Ge(110), with one H on each top Ge atom, etch step (*Ge)(*GeH)2GeH + HF(g) → (*GeH)2GeHF + *GeH (HF breaking the Ge-Ge back bond), 1.36 nm² cell by r2SCAN+rVV10 (remark: not checked against measurements) -> binding energy of the reactant to the surface (negative if bound) -0.15 eV, relative energy of the product (separated reactants = 0) 0.20 eV
α-cristobalite SiO2(101) with 2.4 OSiMe3 and 2.4 OH per nm², reaction O-H* + SiMe3(NMe2) → O-SiMe3* + HNMe2 (first ligand exchange), surface cell area 1.63 nm² by rev-vdW-DF2//r2SCAN+rVV10 (remark: not checked against measurements) -> binding energy before reaction (negative if bound) -0.43 eV, reaction energy from separated reactants to separated products -0.68 eV, energy change from separated reactants to products still adsorbed on the surface -0.94 eV, product desorption energy 0.26 eV
H-covered Si(001)-2×1 with rebonded SB steps, reaction SiCl4(g) + H* → SiCl3* + HCl(g) (exchange with a surface group; the two bonds swap partners) at a surface Si atom that is rebonded to a step, 4.73 nm² cell by r2SCAN+rVV10 (remark: not checked against measurements) -> binding energy before reaction (negative if bound) -0.37 eV, reaction energy from separated reactants to separated products 0.40 eV, energy change from separated reactants to products still adsorbed on the surface 0.14 eV, product desorption energy 0.25 eV
otherwise H-covered 3C-SiC(001)-2×1, reaction C2H2(g) → C2H2* (addition to dangling bonds; one C atom bonds to each site) at the two atoms of one dimer (bare Si and bare Si), 1.52 nm² cell by rev-vdW-DF2//r2SCAN+rVV10 (remark: not checked against measurements; its electronic state is in doubt; one of the step's bonds has already formed) -> binding energy before reaction (negative if bound) -0.94 eV
Al2O3(0001) (α phase, bare surface), etch step *Al + *OH + HCl(g) → *Al-Cl + H2O(g) (HCl turning OH into H2O; once the site has reacted with 1 HCl), surface unit cell of 1.37 nm² by ωB97M-V//r2SCAN+rVV10 (remark: not checked against measurements) -> initial-state adsorption energy E_ads (negative values indicate binding) -0.82 eV, reaction energy from the separated reactants to the separated products 0.70 eV, reaction energy with products still adsorbed, relative to the separated reactants -0.84 eV, E_des of the gaseous product 1.54 eV
InP(100)-(2×2), ending in P dimers with one H each, etch step *PH + HF(g) → F (on 2 In) + *PH-H (HF splitting its H-F bond), 1.39 nm² cell by r2SCAN+rVV10 (remark: not checked against measurements) -> initial-state adsorption energy E_ads (negative values indicate binding) -0.38 eV, energy of reaction, separated reactants to product -0.66 eV
clean surface of amorphous HfO2, etch step CHF3(g) → CF2 (near the surface, with no covalent bond to it) + F (on 1 Hf) + H (on 1 O) (CHF3 breaking its C-F bond), surface unit cell of 1.19 nm² by r2SCAN+rVV10 (remark: not checked against measurements; one patch of a glass that a learned potential made) -> initial-state adsorption energy E_ads (negative values indicate binding) -0.88 eV, energy of reaction, separated reactants to product -0.56 eV
clean Si(001)-2×1, reaction AsH3(g) → AsH2* + H* (dissociative adsorption; AsH2 goes to the Si atom and H to the Sn atom) at the two atoms of one dimer (bare Si and bare Sn), 2.36 nm² cell by rev-vdW-DF2//r2SCAN+rVV10 (remark: not checked against measurements) -> binding energy before reaction (negative if bound) -0.97 eV, product energy referenced to the separated reactants -1.43 eV